DFT results

BaTb2MgO5 (Immm, No. 71); GGA-PBEsol; mean linear thermal expansion coefficient at 300 K (full QHA, PBEsol) 14.5 ×10⁻⁶ K⁻¹; fraction of the positive contribution to thermal expansion canceled by modes with negative Grüneisen parameters at 300 K (PBEsol) 0.0 %
Tb2CdTl3 (P3m1); GGA-PBEsol; mean linear thermal expansion coefficient at 300 K (full QHA, PBEsol) 21.2 ×10⁻⁶ K⁻¹; fraction of the positive contribution to thermal expansion canceled by modes with negative Grüneisen parameters at 300 K (PBEsol) 0.0 %